Compound; Theory; Remark; Optical permittivity of the dielectric
a-Ga0.9Si0.1O1.13N0.28 on top of GaN; r2SCAN; a learned potential made the glass; 3.586